Crystal & System & Functional & Remark & Energy released on binding a free Cl atom, with the defect in charge state +1 both before and after [eV] & Energy released on binding a free Cl atom, with the defect in charge state 0 both before and after [eV] & Chlorine binding energy referenced to the free atom (Fermi energy at the In0.5Ga0.5As valence-band maximum, positive if favourable) [eV] & Chlorine binding energy referenced to the isolated atom (Fermi energy at the center of the In0.5Ga0.5As bandgap, positive if favorable) [eV] & Energy released on binding a free Cl atom with the Fermi level at the bottom of the In0.5Ga0.5As conduction band [eV] \\
\hline
Cl-decorated V_As near the interface between Al2O3 and cation-terminated In0.5Ga0.5As(001) & depth 2.0 Å in In0.5Ga0.5As from interface 1, upper cation-terminated In0.5Ga0.5As(001)/Al2O3 interface & r2SCAN & one site in one model; includes a wider rearrangement of the stack; not checked against measurements & 2.95 & 3.29 & 3.62 & 3.52 & 3.43 \\